First-principles data

Si dangling bond (backed by three O) with added O near the interface of SiO2 on the polar faces of 4H-SiC, 4.6 Å into the amorphous SiO2 from interface 1, the Si face, (0001), of 4H-SiC against SiO2 by HSE06 (remark: one site in one model; a lower structure may be missing; the passivant also bonds to other atoms; this method missed its lab check) => transition level above valence band of 4H-SiC (0/-1) 0.53 eV